Computed values

Crystal  Symmetry  Case  Method  Remark  Result
Cu2LaO4Sc  P-3m1  -  SCAN  doubtful  harmonic mean of the directional hole effective masses 1.360 mₑ
BeTe  F-43m  -  GAM  -  harmonic mean of the directional hole effective masses 0.281 mₑ
C4MnNS5  C2/c  -  LDA  -  harmonic mean of the directional hole effective masses 2.519 mₑ
C4H4O2  P-1  -  MN15-L  doubtful  harmonic mean of the directional hole effective masses 3.175 mₑ
AuCoS2  R-3m  -  r2SCAN  -  harmonic mean of the directional hole effective masses 0.765 mₑ; Hill shear modulus 48.55 GPa; aggregate Young's modulus Y (VRH) 128.0 GPa; elastic stiffness c11 173.5 GPa; elastic stiffness c12 57.26 GPa
BeZn2Se2Te  P3m1  -  r2SCAN  -  harmonic mean of the directional hole effective masses 0.315 mₑ
C16H11N3  P-1  -  LDA  doubtful  harmonic mean of the directional hole effective masses 2.725 mₑ
Bi2Cl8Hg3S2  C2/m  +1.6% biaxial strain in (100), no Poisson relaxation  rev-vdW-DF2  doubtful  harmonic mean of the directional hole effective masses 3.133 mₑ
Br5ClCs2Zr  I4mm  -  vdW-DF-cx  doubtful  harmonic mean of the directional hole effective masses 1.139 mₑ
CaHf2O6Sr  P4/mmm  -  PBEsol  doubtful  harmonic mean of the directional hole effective masses 1.224 mₑ
Al5AsGa3P7  R3m  +1.5% biaxial strain in (0001), no Poisson relaxation  PBEsol  -  harmonic mean of the directional hole effective masses 0.311 mₑ; E_strain 5.667 meV/atom; average in-plane stress (tensile positive) 2.935 GPa
HNbSSe  R3m  ε_[11-20] = -1.5%, uniaxial  AM05  -  harmonic mean of the directional hole effective masses 0.814 mₑ